Computed values

| Crystal | Case | Theory | Remark | ΔE_rxn (species adsorbed separately) [eV] |
|---|---|---|---|---|
| the reaction Si3H8* → SiH3SiH2SiH2* + H* on Si-terminated CoSi2(111) precovered with 2.7 Me-amd per nm² | 1.49 nm² cell, Me-amd: N,N'-dimethylacetamidinate | RPBE//rev-vdW-DF2 | not checked against measurements; the layer rearranges into a lower form than its reference; the layer has a lower arrangement that the search missed | -0.35 |